{"formula": "monoclinic In7P6As", "sg": "Cm, monoclinic", "xc": "PET-MAD-S 1.6 (machine-learned potential)", "V/N [Å^3/atom]": 26.1}
{"formula": "ZrSeTe", "sg": "P-6m2", "case": "+2% uniaxial strain along [11-20]", "xc": "r2SCAN+rVV10", "remark": "doubtful", "DOS near EF (about ±0.2 eV) [states/eV per atom]": 0.292}
{"formula": "CSi9", "sg": "I-4m2", "xc": "LAK", "remark": "doubtful: it includes the strain energy of another functional's geometry", "enthalpy of formation [eV per atom]": 0.19}
{"formula": "HfTiI8", "sg": "P2", "case": "+1% uniaxial strain along [010], other dimensions held", "xc": "PBE+D3(BJ)", "mean nearest-neighbour distance [Å]": 2.713, "shortest I–neighbor distance in the first coordination shell [Å]": 2.583, "longest I–neighbour distance in the first coordination sphere [Å]": 2.992}
{"formula": "CdCoF4", "sg": "P4/mmm", "xc": "DFT-r2SCAN", "total magnetic moment per atom [Bohr magnetons per atom]": 0.00}
{"formula": "hexagonal Sc2InGaSe6", "sg": "P-6m2, hexagonal", "xc": "TPSS", "enthalpy of formation [eV per atom]": -0.98}
{"formula": "AgInI2", "case": "nanosheet, +1.6% uniaxial strain along the shortest lattice vector", "xc": "HSE06@PBE", "calculated band gap Eg [eV]": 2.80}
{"formula": "rhombohedral NaYF4", "sg": "R-3m, rhombohedral", "xc": "rVV10", "remark": "without LO-TO splitting", "top zone-centre optical mode [cm^-1]": 444}
{"formula": "tetragonal Sr2TiRuO6", "sg": "P4/mmm, tetragonal", "xc": "DFT-PBE", "enthalpy of formation [eV per atom]": -2.47}
{"formula": "trigonal Sc2Ge2Se2S3", "sg": "P3m1, trigonal", "case": "under biaxial strain of -1% in the (0001) plane", "xc": "PBEsol0", "remark": "doubtful: it includes the strain energy of another functional's geometry", "E_strain [meV atom⁻¹]": -5.343}
{"formula": "CdGe2SiTe5", "sg": "P3m1", "case": "-2.4% biaxial strain in the (0001) plane", "xc": "rev-vdW-DF2", "calculated band gap Eg [eV]": 0.00}
{"formula": "KTl2FeF6", "sg": "Fm-3m", "xc": "PBE+U", "total magnetic moment per atom [Bohr magnetons per atom]": 0.50}
{"formula": "tetragonal ordered MgS0.5Se0.5", "sg": "P-4m2, tetragonal", "xc": "DFT-PBE", "VRH shear modulus G [GPa]": 17.88, "E_VRH [GPa]": 47.97, "stiffness matrix element C11 [GPa]": 80.49, "stiffness matrix element C12 [GPa]": 27.51, "stiffness matrix element C13 [GPa]": 43.71}
{"formula": "orthorhombic AlBAs2", "sg": "I212121, orthorhombic", "case": "-3% strain applied along the [001] axis", "xc": "LAK", "hole effective mass (harmonic mean over directions) [m₀]": 0.264}
{"formula": "GeS", "case": "nanosheet, cell parameters taken from GeSe", "xc": "rev-vdW-DF2", "IP [eV]": 5.41}
{"formula": "trigonal KLiCu2Te2", "sg": "P-3m1, trigonal", "xc": "DFT (LDA)", "hole effective mass (harmonic mean over directions) [m₀]": 0.207}